Q: What does DFT-PBE give for hexagonal RbVBr3 in P63/mmc?
A: The net spin moment is 0.00 μB per atom.